Calculations on CaCrO<sub>3</sub> (Pnma) with r²SCAN+U shifted to the HSE06 gap yield a calculated onset above band gap of 0.27 eV, an onset of direct absorption at 10 per μm of 2.37 eV, a direct absorption at 589 nm of 0.00 per μm and an efficiency of an ideal solar cell 0.5 μm thick by direct absorption of 13.6 %.

With r²SCAN, we obtain for Ti<sub>2</sub>Rh<sub>2</sub>Zn (Immm) a permittivity at 633 nm (ε1) of 5.9 and a permittivity at 633 nm (ε2) of 19.

With r²SCAN+rVV10, we obtain for Cs2Y2NpS6 (C2/m) an electrons per atom (filled shells, S 3p) of 4.8 and a band centre from the valence band top (filled shells, S 3p) of -1.83 eV.

Calculations on RbLaCuO<sub>3</sub> (C2/m) with r²SCAN yield a mean spins with what they induce (Cu) of 0.57 μB.

With r²SCAN, we obtain for FeRh<sub>2</sub> (Cm) a formation energy of -0.09 eV per atom.

Calculations on Mg<sub>3</sub>MnS<sub>4</sub> (P2/c) with r²SCAN shifted to the HSE06 gap yield an onset of direct absorption at 1 per μm of 3.75 eV, a calculated onset above band gap of 0.29 eV, an onset of direct absorption at 10 per μm of 4.58 eV, a direct absorption at 589 nm of 0.00 per μm and an efficiency of an ideal solar cell 0.5 μm thick by direct absorption of 0.5 %.

Calculations on Am2O2At (C2/m) with r²SCAN yield a magnetic moment of 2.60 μB per atom.

Calculations on NaTlUBr<sub>6</sub> (P-31c) with r²SCAN+U yield a mean Bader basin volume (Na) of 9.8 Å³, a mean Bader basin volume (Tl) of 34.5 Å³, a mean Bader basin volume (U) of 20.3 Å³ and a mean Bader basin volume (Br) of 43.6 Å³.